Computed values

clean (100)-oriented TiN surface, surface Ti atom (bonded to 5 N, and to Cl of the adsorbate; 0.1 Å below the adsorbate-free surface's top heavy atom; one of 5 alike) beside the adsorbed product of the step SiCl3* → SiCl2* + Cl* (earlier: Si2Cl6 dissociates at its bond to SiCl3; SiCl3 = trichlorosilyl), coverage 0.86 per nm² | PBEsol ΔSCF on r2SCAN+rVV10 geometries (remark: its lab check passed, but had no case like this; the program warned about the relaxation's electronic state; its calibration, in a metal, may not carry over; the product may have lower forms) | Ti 2p3/2 BE (vs. EF, one-point calibration to experiment): 454.88 eV
bare C54-phase TiSi2(001), surface Ti atom (bonded to 6 Si, and to O of the adsorbate; level with the adsorbate-free surface's top heavy atom) beside reacted SOCl2 (split into S (on Si and Ti), O (on Si and Ti) and 2 × Cl (on Ti)), coverage 0.64 per nm² | PBEsol ΔSCF on r2SCAN+rVV10 geometries (remark: its lab check passed, but had no case like this; the thin slab distorts; the surface is metastable, as it has a lower form; its calibration, in a metal, may not carry over; other products may be lower) | Ti 2p3/2 BE (vs. EF, one-point calibration to experiment): 454.14 eV
chlorinated rutile TiO2(110), with 2.6 terminal Cl and 2.6 bridging Cl per nm², surface Ti atom (bonded to 5 O, and to O of the adsorbate; 2.5 Å below the adsorbate-free surface's top heavy atom) beside intact adsorbed EtOH, coverage 0.87 per nm² | PBEsol ΔSCF on r2SCAN+rVV10 geometries (remark: its lab check passed, but had no case like this; its calibration, in a metal, may not carry over; less sure, as electrons probably drifted into a level that the hole pulls down; less sure for a transition metal in a compound) | Ti 2p3/2 binding energy (referenced to the vacuum level of the adsorbate-free surface, calibrated to one measured line): 463.89 eV